Simulation summary

Co4Zn3Ga7 [P63/mmc], (10-11) surface
functional: r²SCAN+rVV10
γ_surf: 1.55 J/m²

Zr3Pt4As4 [P-43m]
functional: r2SCAN
cell volume per atom: 20.8 Å³/atom

Sr3La4Ge13 [Cmcm]
functional: PBEsol
E_form: -0.65 eV/atom

NbSbO5 [P21/c]
functional: PBEsol
E_form: -2.02 eV/atom

ScTi5N4 [P-1]
functional: PBEsol
theoretical density: 4.88 g cm⁻³
signed distance to the hull of all other phases (positive above): 12 meV per atom
DOS at the Fermi level: 0.42 per eV per atom

InGe6Se8 [R-3]
functional: r²SCAN+rVV10
bulk elastic modulus: 29 GPa

InAlO3 [Pnma]
functional: a search for surface states (r²SCAN)
theoretical energy depth to which empty surface states extend into the bandgap: 0.00 eV
theoretical energy by which filled surface states extend into the bandgap: 0.01 eV
theoretical portion of the bandgap spanned by surface states: 0.01 eV

KCu3S2 [P-3m1], neutral V_{Cu} center
functional: r2SCAN
net magnetic moment of the vacancy supercell relative to the pristine supercell: 0.00 μ_B